Calculated properties

DFT (LDA) gives a sheet of SSeSn (space group No. 12) (number of layers: 3) a cleaving energy of 0.2 J m⁻².